Task: estimate the DFT-r2SCAN result for Er_Y in monoclinic YAl3N4 [Cm] (an ordered alloy).
Answer: Bader charge of the Er atom in charge state 0 1.85 e